[r2SCAN] dilute alloy of I in Cu: dγ_SF/dc = -10.1 mJ/m² per at.%, stacking fault energy at zero solute concentration = 51.1 mJ/m², solute misfit volume = 16.4 Å3
[r²SCAN+rVV10] Fm-3m RbH(110) on Fd-3m MgAl2O4(110), fit 2: work of interfacial separation = 0.943 J/m2, shortest distance across the interface = 1.68 Å, interface dipole Δ = -1.99 eV